DFT results

formula & case & theory & remark & Gibbs energy of activation at 25 °C taken as the largest increase from the reactants or any preceding minimum [kJ mol⁻¹] \\
\hline
OH⁻-mediated Si–O bond scission in the SiO2 model cluster Si(OSiH3)(OH)F-OSiH3 in water & associative alternative to the lowest reaction path identified, at 1 M etchant with 3 more explicit waters & PBE0-D3(BJ)/SMD//B3LYP-D4 & this method missed its lab check & 66.5 \\